First-principles data

α-cristobalite SiO2(101) slab with single (Q3) silanols at a coverage of 4.9 nm⁻², Si atom (in C3H9Si; bonded to 3 C, and to O of the surface) of the adsorbed product of the step O-H* + SiMe3Cl → O-SiMe3* + HCl, at a coverage of 0.61/nm² / r²SCAN ΔSCF on r²SCAN+rVV10 geometries (remark: not checked against measurements; the product may have lower forms) / core-level Si 2p3/2 binding-energy shift (relative to Si bonded to 3 C and Cl in gaseous SiMe3Cl): -0.49 eV / initial-state part of the Si 2p3/2 shift (relative to Si bonded to 3 C and Cl in gaseous SiMe3Cl): -0.01 eV / final-state (screening) part of the Si 2p3/2 shift (relative to Si bonded to 3 C and Cl in gaseous SiMe3Cl): -0.48 eV
clean β-Si3N4(0001) surface, Si atom (bonded to 3 C and N) of intact adsorbed SiMe3(NMe2), at a coverage of 0.67/nm² / r²SCAN ΔSCF on r²SCAN+rVV10 geometries (remark: not checked against measurements; the surface is metastable, as it has a lower form; at best metastable, as a reacted form is lower) / core-level Si 2p3/2 binding-energy shift (relative to Si bonded to N and 3 C in gaseous SiMe3(NMe2)): 1.16 eV / initial-state part of the Si 2p3/2 shift (relative to Si bonded to N and 3 C in gaseous SiMe3(NMe2)): 2.23 eV / final-state (screening) part of the Si 2p3/2 shift (relative to Si bonded to N and 3 C in gaseous SiMe3(NMe2)): -1.07 eV
clean m-HfO2(-111), Si atom (in C3H10NSi; bonded to N and 3 C) of reacted SiMe3(NHSiMe3) (split into C3H9Si (on O) and C3H10NSi (on Hf)), at a coverage of 0.76/nm² / HSE06 ΔSCF on r²SCAN+rVV10 geometries (remark: not checked against measurements; other products may be lower) / core-level Si 2p3/2 binding-energy shift (relative to Si bonded to N and 3 C in gaseous SiMe3(NHSiMe3)): -0.75 eV
bare Si(100), with buckled dimers (p(2×2)), Si atom (in F3Si; bonded to 3 F, and to Si of the surface) of reacted SiF4 (split into F3Si (on Si) and F (on Si)), coverage 0.85 per nm² / r²SCAN ΔSCF on r²SCAN+rVV10 geometries (remark: not checked against measurements; other products may be lower) / core-level Si 2p3/2 binding-energy shift (relative to Si bonded to 4 F in gaseous SiF4): -3.94 eV / initial-state part of the Si 2p3/2 shift (relative to Si bonded to 4 F in gaseous SiF4): -0.93 eV / final-state (screening) part of the Si 2p3/2 shift (relative to Si bonded to 4 F in gaseous SiF4): -3.01 eV
bare NiSi(010), in the setting Pnma, whose b is the shortest axis, Si atom (bonded to 4 Cl, and to Si of the surface) of intact adsorbed SiCl4, coverage 0.89 per nm² / PBEsol ΔSCF on r²SCAN+rVV10 geometries (remark: not checked against measurements; the thin slab distorts; the surface is metastable, as it has a lower form; at best metastable, as a reacted form is lower) / core-level Si 2p3/2 binding-energy shift (relative to Si bonded to 4 Cl in gaseous SiCl4, after adding the adsorbate-free surface's work function): -3.40 eV
adsorbate-free Ir(111), Si atom (in C4H10NSi; bonded to N, and to 3 Ir of the surface) of reacted SiH3(NEt2) (split into C4H10NSi (on Ir) and 3 × H (on Ir)), at a coverage of 0.98/nm² / r²SCAN ΔSCF on r²SCAN+rVV10 geometries (remark: not checked against measurements; other products may be lower) / core-level Si 2p3/2 binding-energy shift (relative to Si bonded to 3 H and N in gaseous SiH3(NEt2), after adding the adsorbate-free surface's work function): -1.24 eV / initial-state part of the Si 2p3/2 shift (relative to Si bonded to 3 H and N in gaseous SiH3(NEt2), after adding the adsorbate-free surface's work function): 2.08 eV / final-state (screening) part of the Si 2p3/2 shift (relative to Si bonded to 3 H and N in gaseous SiH3(NEt2), after adding the adsorbate-free surface's work function): -3.32 eV
bare (0001) surface of α-Al2O3, Si atom (bonded to 2 H and 2 Cl) of intact adsorbed SiH2Cl2, at a coverage of 0.73/nm² / r²SCAN ΔSCF on r²SCAN+rVV10 geometries (remark: not checked against measurements; at best metastable, as a reacted form is lower) / core-level Si 2p3/2 binding-energy shift (relative to Si bonded to 2 H and 2 Cl in gaseous SiH2Cl2): -0.25 eV / initial-state part of the Si 2p3/2 shift (relative to Si bonded to 2 H and 2 Cl in gaseous SiH2Cl2): 0.88 eV / final-state (screening) part of the Si 2p3/2 shift (relative to Si bonded to 2 H and 2 Cl in gaseous SiH2Cl2): -1.13 eV
bare (110) face of RuAl, Si atom (in C2H6FSi; bonded to F and 2 C, and to Ru of the surface) of reacted SiMe3F (split into C2H6FSi (on Ru) and CH3 (on Ru)), at a coverage of 1.00/nm² / PBEsol ΔSCF on r²SCAN+rVV10 geometries (remark: not checked against measurements; other products may be lower) / core-level Si 2p3/2 binding-energy shift (relative to Si bonded to F and 3 C in gaseous SiMe3F, after adding the adsorbate-free surface's work function): -1.92 eV
bare Rh(111), Si atom (in SiH; bonded to H, and to 3 Rh of the surface) of reacted SiH3 (split into SiH (on Rh) and 2 × H (on Rh)), coverage 1.01 per nm² / r²SCAN ΔSCF on r²SCAN+rVV10 geometries (remark: not checked against measurements; other products may be lower) / core-level Si 2p3/2 binding-energy shift (relative to Si bonded to 4 H in gaseous SiH4, after adding the adsorbate-free surface's work function): -2.92 eV / initial-state part of the Si 2p3/2 shift (relative to Si bonded to 4 H in gaseous SiH4, after adding the adsorbate-free surface's work function): 1.14 eV / final-state (screening) part of the Si 2p3/2 shift (relative to Si bonded to 4 H in gaseous SiH4, after adding the adsorbate-free surface's work function): -4.06 eV
(0001) face of ruthenium with 25% of its hcp hollows filled by oxygen in a 2×2 superstructure, Si atom (bonded to 2 Cl, and to O and Ru of the surface) of intact adsorbed SiCl2, at a coverage of 0.99/nm² / PBEsol ΔSCF on r²SCAN+rVV10 geometries (remark: not checked against measurements; a bond of the surface opens) / core-level Si 2p3/2 binding-energy shift (relative to Si bonded to 2 Cl in gaseous SiCl2, after adding the adsorbate-free surface's work function): -3.12 eV
InGaZnO4 (amorphous, 6.9 surface OH per nm²), Si atom (in C2H6Si; bonded to 2 C, and to 2 O of the surface) of the adsorbed product of the step O-H* + O-SiMe2(NMe2)* → (O)2SiMe2* + HNMe2 (earlier: SiMe2(NMe2)2 binds at O-H and loses NMe2 as HNMe2), at a coverage of 0.86/nm² / HSE06 ΔSCF on r²SCAN+rVV10 geometries (remark: not checked against measurements; one small patch, and a learned potential made the glass; the surface is metastable, as it has a lower form; the product may have lower forms) / core-level Si 2p3/2 binding-energy shift (relative to Si bonded to 2 N and 2 C in gaseous SiMe2(NMe2)2): -0.36 eV